## Zr9C4O2(10-10) surface in P-3c1, #165
DFT (r2SCAN) results
surface formation energy: 2.0 J/m2

## SrNbO3 in Pnma, (010) surface
DFT (r2SCAN) results
surface formation energy: 1.3 J/m2

## Cu6ScO8(331) surface in Fm-3m, #225
DFT (r2SCAN) results
surface formation energy: 1.0 J/m2

## Zr2ON2(401) surface in C2/m, #12
DFT (r2SCAN) results
surface formation energy: 1.4 J/m2